Simulation summary

According to harmonic transition-state theory on optB88-vdW//rev-vdW-DF2, MoOF4* → MoF4* + O* on Mo(110) precovered with 10.7 H/nm² (lateral cell area: 1.12 nm²) (remark: the same calculation in rev-vdW-DF2 missed its lab check on clean surfaces' barriers; may be too fast, as any rise to the separated fragments isn't counted) has a log10(kf/s⁻¹) at 200 °C of 10.6, a log10(kf/s⁻¹) at 300 °C of 11.0, a log10(kf/s⁻¹) at 400 °C of 11.3 and a log10 of the probability of reaction per impinging gas molecule at 300 °C, provided the layer does not block it of 0.0.